{"compound": "TaWMo2Se8", "space_group": "Cm", "system": "neutral Mo interstitial, 24-atom cell", "method": "rVV10", "remark": "doubtful: the cells may differ in a second way, such as a distortion that only some of them made, so their differences needn't come from the stated change", "electronic density of states near the Fermi level (within about 0.4 eV) [states/eV per atom]": 0.304}
{"compound": "In2CuCa", "space_group": "Cmcm", "system": "substitutional Zr on the Ca site (Zr(Ca)), 1 in 8", "method": "r2SCAN+SOC", "electronic density of states near the Fermi level (within about 0.4 eV) [states/eV per atom]": 0.340}
{"compound": "Ir3Zn", "space_group": "I4/mmm", "system": "Ga substituting for Zn, 1 in 8", "method": "SOGGA", "electronic density of states near the Fermi level (within about 0.4 eV) [states/eV per atom]": 0.613}
{"compound": "W2NbTaS8", "space_group": "P3m1", "system": "neutral interstitial Li atom (Li(i)), 36-atom cell", "method": "r2SCAN+rVV10", "electronic density of states near the Fermi level (within about 0.4 eV) [states/eV per atom]": 0.435}
{"compound": "NiIrCa", "space_group": "C2/m", "system": "neutral Ni-on-Ir antisite (Ni(Ir)), 36-atom cell", "method": "rVV10", "electronic density of states near the Fermi level (within about 0.4 eV) [states/eV per atom]": 0.762}
{"compound": "Nb2CN", "space_group": "Cmc2_1", "system": "substitutional As on the N site (As(N)), 1 in 8", "method": "r2SCAN-L", "electronic density of states near the Fermi level (within about 0.4 eV) [states/eV per atom]": 0.551}
{"compound": "Pb3Zr5Sb", "space_group": "P6_3/mcm", "system": "neutral Pb-on-Zr antisite (Pb(Zr)) (8-fold site), 36-atom cell", "method": "r2SCAN+rVV10", "electronic density of states near the Fermi level (within about 0.4 eV) [states/eV per atom]": 0.523}
{"compound": "Cs2MgPbP2", "space_group": "P-4m2", "method": "r2SCAN-L", "electronic density of states near the Fermi level (within about 0.4 eV) [states/eV per atom]": 0.200}
{"compound": "Ga3AlN3P", "space_group": "P3m1", "method": "PBEsol", "electronic density of states near the Fermi level (within about 0.4 eV) [states/eV per atom]": 0.071}
{"compound": "MoNb4CN4", "space_group": "P3m1", "system": "substitutional Hf on the Nb site (Hf(Nb)) (site 2 of 4), 1 in 16", "method": "r2SCAN", "electronic density of states near the Fermi level (within about 0.4 eV) [states/eV per atom]": 0.213}
{"compound": "ZrGa2-type Al2Ti", "system": "substitutional Ag on the Al site (Ag(Al)) (site 1 of 3), 1 in 24", "method": "r2SCAN", "electronic density of states near the Fermi level (within about 0.4 eV) [states/eV per atom]": 0.466}
{"compound": "Cu6La2P3", "space_group": "P31m", "system": "neutral P-on-Cu antisite (P(Cu)) (7-fold site), 33-atom cell", "method": "r2SCAN", "electronic density of states near the Fermi level (within about 0.4 eV) [states/eV per atom]": 0.327}
{"compound": "Hf5TiC3N3", "space_group": "P3m1", "system": "neutral N vacancy (site 1 of 3), 36-atom cell", "method": "mBEEF", "electronic density of states near the Fermi level (within about 0.4 eV) [states/eV per atom]": 0.254}
{"compound": "Sr5Pb3F", "space_group": "Fmmm", "system": "neutral F interstitial, 36-atom cell", "method": "LDA", "electronic density of states near the Fermi level (within about 0.4 eV) [states/eV per atom]": 0.600}
{"compound": "TaSi2", "space_group": "P3212", "system": "Lu substituting for Ta, 1 in 9", "method": "rev-vdW-DF2", "electronic density of states near the Fermi level (within about 0.4 eV) [states/eV per atom]": 0.267}
{"compound": "AlGaAg6", "space_group": "P4/mmm", "method": "HSE06", "electronic density of states near the Fermi level (within about 0.4 eV) [states/eV per atom]": 0.255}
{"compound": "PbSi3", "space_group": "P-4m2", "method": "optB88-vdW", "electronic density of states near the Fermi level (within about 0.4 eV) [states/eV per atom]": 0.060}
{"compound": "Zn3Cu3Pt2", "space_group": "Pmmm", "method": "r2SCAN+SOC", "electronic density of states near the Fermi level (within about 0.4 eV) [states/eV per atom]": 0.283}
{"compound": "AuSrP", "space_group": "Pmmm", "method": "mTASK", "electronic density of states near the Fermi level (within about 0.4 eV) [states/eV per atom]": 0.161}
{"compound": "Pt3VTiSi5", "space_group": "P3m1", "system": "substitutional Ag on the Pt site (Ag(Pt)) (site 3 of 3), 1 in 9", "method": "vdW-DF-C09", "electronic density of states near the Fermi level (within about 0.4 eV) [states/eV per atom]": 0.664, "spin polarisation near the Fermi level [%]": 19.63, "total spin moment m_s of the cell [μB]": 3.442, "highest spin magnetic moment among all atomic sites [μB]": 1.037}
{"compound": "Co4RhTi", "space_group": "F-43m", "method": "optPBE-vdW", "remark": "doubtful", "electronic density of states near the Fermi level (within about 0.4 eV) [states/eV per atom]": 1.326, "spin polarisation near the Fermi level [%]": -59.96, "highest spin magnetic moment among all atomic sites [μB]": 1.530}
{"compound": "PdNb3Ti4", "space_group": "Pmmm", "method": "r2SCAN", "electronic density of states near the Fermi level (within about 0.4 eV) [states/eV per atom]": 1.389}
{"compound": "Pt5Se8Te2", "space_group": "P-3m1", "system": "substitutional P on the Se site (P(Se)) (site 3 of 4), 1 in 24", "method": "WC", "electronic density of states near the Fermi level (within about 0.4 eV) [states/eV per atom]": 0.307}
{"compound": "Rh3Co3Mn2Ti8", "space_group": "I4/mmm", "method": "PBEsol", "electronic density of states near the Fermi level (within about 0.4 eV) [states/eV per atom]": 0.880, "spin polarisation near the Fermi level [%]": 8.49, "highest spin magnetic moment among all atomic sites [μB]": 0.847, "mixing enthalpy with respect to P4/mmm Ti4MnRh3 and P4/mmm Ti4MnCo3 [meV per atom]": 13.44}
{"compound": "SnNi4Sr2As3", "space_group": "P-4m2", "system": "substitutional Bi on the Sn site (Bi(Sn)), 1 in 4", "method": "r2SCAN+rVV10", "electronic density of states near the Fermi level (within about 0.4 eV) [states/eV per atom]": 0.599}
{"compound": "FeSr3N3", "space_group": "P6_3/m", "system": "neutral Fe vacancy (V(Fe)), 28-atom cell", "method": "SOGGA", "electronic density of states near the Fermi level (within about 0.4 eV) [states/eV per atom]": 0.501, "spin polarisation near the Fermi level [%]": 12.04, "total spin moment m_s of the cell [μB]": 1.109, "highest spin magnetic moment among all atomic sites [μB]": 1.374}
{"compound": "Nb2CuAl3", "space_group": "P63/mmc", "system": "Pd substituting for Cu, 16.7% Pd", "method": "r2SCAN+SOC", "electronic density of states near the Fermi level (within about 0.4 eV) [states/eV per atom]": 0.332}
{"compound": "TaHfSe4", "space_group": "P-3m1", "method": "LDA", "electronic density of states near the Fermi level (within about 0.4 eV) [states/eV per atom]": 0.360}
{"compound": "ScIrGa", "space_group": "Pnma", "system": "Ge substituting for Ga, 1 in 8", "method": "r2SCAN+SOC", "electronic density of states near the Fermi level (within about 0.4 eV) [states/eV per atom]": 0.484}
{"compound": "fluorite-type In2Au", "system": "substitutional Ti on the In site (Ti(In)), 12.5% Ti", "method": "HISS", "electronic density of states near the Fermi level (within about 0.4 eV) [states/eV per atom]": 0.373, "spin polarisation near the Fermi level [%]": 16.40, "total spin moment m_s of the cell [μB]": 1.806, "highest spin magnetic moment among all atomic sites [μB]": 1.487}
{"compound": "Ti2Nb3Ge3", "space_group": "P63/mcm", "method": "HSE06", "electronic density of states near the Fermi level (within about 0.4 eV) [states/eV per atom]": 0.667}
{"compound": "Mg2HfGa5", "space_group": "C2/m", "system": "Si substituting for Ga (next to 8 Ga and 4 Hf), 1 in 20", "method": "r2SCAN", "remark": "doubtful", "electronic density of states near the Fermi level (within about 0.4 eV) [states/eV per atom]": 0.332}